DFT results

1. (110)-oriented Mn4FeNi5 surface (#12), 7.7 Å film: HSEsol calculated energy band gap 0.00 eV
2. Mg2Pd3Sb (#164): r2SCAN calculated energy band gap 0.00 eV
3. (001)-oriented Sc5Sb4Se surface (#71), 10.1 Å film: r2SCAN calculated energy band gap 0.00 eV
4. (010)-oriented Y3GaSe2 surface (#71), 11.5 Å film: r2SCAN+rVV10 calculated energy band gap 0.00 eV
5. Rb2SrSn2Se4 (#12): HSE12s calculated energy band gap 1.11 eV
6. UN2 (Fm-3m): SCAN calculated energy band gap 0.88 eV
7. CaCu8As4 (I4/m), (101) surface, 3.6 Å film: HSE06 calculated energy band gap 0.00 eV
8. (110)-oriented La2AsSe surface (#123), 15.2 Å film: HISS calculated energy band gap 0.00 eV
9. NaLi3Po4Se4S4 (#21): HSE06 calculated energy band gap 0.00 eV
10. BaCaCdAs2 (#36): GW (G₀W₀@PBEsol) calculated energy band gap 1.21 eV
11. LaAg2Si2 (#139): HSEsol calculated energy band gap 0.00 eV
12. Y2Ga4ScAlN8 (#38): r2SCAN calculated energy band gap 1.89 eV